Task: estimate the r²SCAN+rVV10 result for Rb2SrPaS4 in P2/m.
Answer: band center ε_3p − E_VBM of occupied S states -3.19 eV

Task: estimate the r²SCAN+rVV10 result for RbLiUTe₃ in Cmcm, #63.
Answer: band center ε_5s − E_VBM of occupied Te states -10.20 eV, number of electrons in occupied 5p states per Te atom 4.6 and band center ε_5p − E_VBM of occupied Te states -1.80 eV

Task: estimate the r²SCAN+rVV10 result for Ga₂SbTe₄Cl₇ in P2₁/c, #14.
Answer: band center ε_3p − E_VBM of occupied Cl states -3.15 eV

Task: estimate the r²SCAN+rVV10 result for Fr2AgSbCl6 in Fm-3m.
Answer: band center ε_3p − E_VBM of occupied Cl states -3.27 eV

Q: What does r²SCAN+U+rVV10 give for RbAgMoCl₆ in P312, #149?
A: The band center ε_3p − E_VBM of occupied Cl states is -2.72 eV.

Q: What does r²SCAN+rVV10 give for Si₂Te₂I in P-1, #2?
A: The band center ε_5p − E_VBM of occupied I states is -2.65 eV.

Q: What does r²SCAN+rVV10 give for PaI₃Br in C2/m, #12?
A: The band center ε_4p − E_VBM of occupied Br states is -3.93 eV.

Task: estimate the r2SCAN result for Bi3MnS6 in P21/m.
Answer: band center ε_3p − E_VBM of occupied S states -2.49 eV

Q: What does r2SCAN give for spinel mercury thioindate?
A: The band center ε_3p − E_VBM of occupied S states is -2.02 eV.

Q: What does r²SCAN+rVV10 give for Tl₃SeI in P6₃/mmc, #194?
A: The band center ε_5p − E_VBM of occupied I states is -1.94 eV.

Task: estimate the r²SCAN+rVV10 result for RbCeTiSe₄ in P2₁/m, #11.
Answer: band center ε_3d − E_VBM of occupied Ti states -2.58 eV, number of electrons in occupied 4p states per Se atom 4.6 and band center ε_4p − E_VBM of occupied Se states -2.47 eV

Q: What does r²SCAN+rVV10 give for PuSe₂IBr in P-1, #2?
A: The band center ε_5p − E_VBM of occupied I states is -1.77 eV, the number of electrons in occupied 4p states per Br atom is 5.2 and the band center ε_4p − E_VBM of occupied Br states is -2.63 eV.

Q: What does r²SCAN+rVV10 give for Rb₄InBr₅ in I4, #79?
A: The band center ε_4p − E_VBM of occupied Br states is -2.01 eV.

Q: What does r²SCAN+rVV10 give for Hg₂As₃Cl in C2/c, #15?
A: The band center ε_3p − E_VBM of occupied Cl states is -1.98 eV.

Task: estimate the r²SCAN+rVV10 result for Tl₃La₂CeTe₆ in C2/m, #12.
Answer: band center ε_5p − E_VBM of occupied Te states -2.11 eV

Q: What does r²SCAN+U+rVV10 give for NaTlFeBr₅ in C2/c, #15?
A: The band center ε_4p − E_VBM of occupied Br states is -1.55 eV.

Task: estimate the r²SCAN+rVV10 result for GeTe₂ (germanium ditelluride) in I-42d, #122.
Answer: band center ε_5p − E_VBM of occupied Te states -2.44 eV

Q: What does r²SCAN+rVV10 give for Tl4PoCl2 in I-42d?
A: The band center ε_3p − E_VBM of occupied Cl states is -3.23 eV.

Q: What does r²SCAN+rVV10 give for Cs2RbAlAs2 in Ibam?
A: The band center ε_4s − E_VBM of occupied As states is -9.66 eV, the number of electrons in occupied 4p states per As atom is 4.4 and the band center ε_4p − E_VBM of occupied As states is -1.41 eV.

Q: What does r²SCAN+rVV10 give for Ba₃Sn₂As₄ in P2₁/c, #14?
A: The band center ε_4s − E_VBM of occupied As states is -9.80 eV, the number of electrons in occupied 4p states per As atom is 4.4 and the band center ε_4p − E_VBM of occupied As states is -1.57 eV.

Task: estimate the r2SCAN result for CdGa₄As₄Se in R3m, #160.
Answer: band center ε_4s − E_VBM of occupied As states -10.89 eV, number of electrons in occupied 4p states per As atom 3.7, band center ε_4p − E_VBM of occupied As states -2.88 eV, number of electrons in occupied 4p states per Se atom 5.0 and band center ε_4p − E_VBM of occupied Se states -2.84 eV

Task: estimate the r²SCAN+rVV10 result for RbIn₅I₆ in C2/m, #12.
Answer: band center ε_5p − E_VBM of occupied I states -2.56 eV

Q: What does r²SCAN+rVV10 give for ReTe₂Cl₁₂ in P-1, #2?
A: The band center ε_3p − E_VBM of occupied Cl states is -2.95 eV.

Task: estimate the r²SCAN+rVV10 result for GaRhSe₃ in Pnma, #62.
Answer: band center ε_4p − E_VBM of occupied Se states -2.93 eV

Q: What does r²SCAN+rVV10 give for RbIn3S5 in P2/m?
A: The band center ε_3p − E_VBM of occupied S states is -1.95 eV.

Task: estimate the r²SCAN+rVV10 result for KBa2AcS4 in P2/m.
Answer: band center ε_5f − E_VBM of occupied Ac states -2.12 eV, number of electrons in occupied 3p states per S atom 5.2 and band center ε_3p − E_VBM of occupied S states -1.15 eV

Q: What does r²SCAN+rVV10 give for CsRbWS₄ in P2₁/m, #11?
A: The band center ε_3p − E_VBM of occupied S states is -1.73 eV.

Task: estimate the r2SCAN result for Ag₂Al₂TeS₃ in C2, #5.
Answer: band center ε_5p − E_VBM of occupied Te states -1.96 eV, number of electrons in occupied 3p states per S atom 4.8 and band center ε_3p − E_VBM of occupied S states -3.17 eV

Q: What does r²SCAN+rVV10 give for Li4Y3ScTe8 in R-3m?
A: The band center ε_5p − E_VBM of occupied Te states is -2.07 eV.

Task: estimate the r²SCAN+rVV10 result for K₂NpS₄ in I4/mmm, #139.
Answer: band center ε_3p − E_VBM of occupied S states -1.95 eV

Task: estimate the r²SCAN+rVV10 result for Rb₂TiBr₂Cl₄ in I4/mmm, #139.
Answer: band center ε_3p − E_VBM of occupied Cl states -1.95 eV

Task: estimate the r²SCAN+rVV10 result for LaAgBr₄ in C2/m, #12.
Answer: band center ε_4p − E_VBM of occupied Br states -2.43 eV